We ran DFT-r2SCAN on an O atom (bonded to 2 In and 1 Ga; 3.00 Å from the defect) at an O vacancy (charge +2; the missing O was bonded to 1 In and 2 Ga; nearest metals Ga at 1.9 Å, Ga at 2.2 Å, In at 2.7 Å, Ga at 3.2 Å and Zn at 3.5 Å) in InGaZnO$_{4}$ (amorphous, low density, 5.24 g/cm³) (remark: not checked against measurements; a learned potential made the glass; without the cell's charged background, about 0.2 eV higher per unit of positive charge; with the core hole its sign may differ) and found that its O 1s XPS binding energy shift (initial-state approximation) referenced to the mean of all O sites in the defect-free film is 0.15 eV and its ΔE$_{B}$(O 1s, initial state) with respect to the same site in the defect-free cell is 0.32 eV. When (Mg, Si)-codoped w-GaN with Mg on 8.33% and Si on 8.33% of cation sites (σ = 0, monodomain, single SQS configuration, Ga$_{40}$Mg$_{4}$Si$_{4}$N$_{48}$) is calculated with DFT-PBEsol (remark: not checked against measurements), the elastic stiffness coefficient c11 (Voigt notation) is 332 GPa, the elastic stiffness coefficient c12 (Voigt notation) is 125 GPa, the elastic stiffness coefficient c13 (Voigt notation) is 93 GPa, the elastic stiffness coefficient c33 (Voigt notation) is 359 GPa and the elastic stiffness coefficient c44 (Voigt notation) is 88 GPa. We ran HSE06 ΔSCF on r²SCAN+rVV10 geometries on a Cl atom (bonded to Si of the surface; Cl-surface Si 2.05 Å) of the adsorbed product of the step HfCl3* → HfCl2* + Cl* (earlier: HfCl4 dissociates at its bond to Cl) on adsorbate-free β-Si$_{3}$N$_{4}$(0001) (surface concentration Γ = 0.67 nm⁻²) (remark: its lab check passed, but had no case like this; the surface is metastable, as it has a lower form; the product may have lower forms) and found that its E$_{B}$(Cl 2p3/2) (adsorbate-free surface E$_{vac}$ = 0, calibrated to one experimental line) is 203.85 eV. When the reaction (EtCp)* → cyclo[C(CHCH3)CHCHCHCH]* + H* on Al/Co-terminated CoAl(110) is calculated with r²SCAN+rVV10//rev-vdW-DF2 (remark: the same calculation in rev-vdW-DF2 missed its lab check; the slab's lower magnetic state isn't used), the transition-state energy relative to the adsorbed reactant is 0.15 eV.